At the r²SCAN shifted to the HSE06 gap level, RbK2CuF8 (space group P2/m, #10) shows a refractive index at 589 nm (nearly perpendicular to the ab plane) of 1.67, a refractive index at 589 nm (at 7° from b) of 1.68 and a refractive index at 589 nm (at 3° from a) of 1.77.
At the r²SCAN+rVV10 shifted to the HSE06 gap level, Hg<sub>2</sub>SO<sub>4</sub> (space group P2/c) shows an onset of direct absorption at 1 per μm of 4.18 eV, a calculated onset above band gap of 1.06 eV, an onset of direct absorption at 10 per μm of 4.44 eV, a direct absorption at 589 nm of 0.00 per μm and an efficiency of an ideal solar cell 0.5 μm thick by direct absorption of 0.0 %.
At the r²SCAN+rVV10 level, TaPd<sub>2</sub>Te<sub>3</sub> (space group P2<sub>1</sub>/m) shows a states at Fermi level with spin-orbit coupling of 0.38 per eV per atom.
At the r²SCAN+U shifted to the HSE06 gap level, Li<sub>12</sub>Mn<sub>2</sub>O<sub>9</sub> (space group P1) shows a refractive index at long wavelengths of 1.74, an electronic permittivity of 3.04, a refractive index at 589 nm of 1.80, a birefringence at long wavelengths of 0.040, a birefringence at 589 nm of 0.051 and an onset of direct absorption at 1 per μm of 2.64 eV.
According to r²SCAN+U, trirutile LiNiFeF<sub>6</sub> (space group P4<sub>2</sub>nm) has an electron mass (along c) of 29 m_e.
According to r2SCAN meta-GGA, NiCu (space group P4/nmm) has a log moment slope with log volume of 1.18 and a hydrostatic bulk modulus of 187 GPa.
According to r²SCAN+U, Rb<sub>3</sub>PuBr<sub>6</sub> (space group P2<sub>1</sub>/c) has a nearest neighbours (Pu–Br) of 2.88 Å and a nearest neighbours (Rb–Br) of 3.35 Å.
At the r²SCAN+rVV10 shifted to the HSE06 gap level, LiBC<sub>2</sub>O<sub>4</sub>F<sub>2</sub>·2H<sub>2</sub>O (space group P2<sub>1</sub>/c) shows a refractive index at long wavelengths of 1.49, an electronic permittivity of 2.23, a refractive index at 589 nm of 1.51, a birefringence at long wavelengths of 0.167, a birefringence at 589 nm of 0.177 and a Abbe number of 63.